W at the Σ5 (210)[001] symmetric tilt grain boundary in fcc Rh, substituting for Rh, 1.24 solute atoms per nm² by r2SCAN meta-GGA → shortest W-Rh contact 2.57 Å, net Bader charge of the W solute atom 1.18 e, dilation normal to the GB plane relative to the clean GB 0.01 Å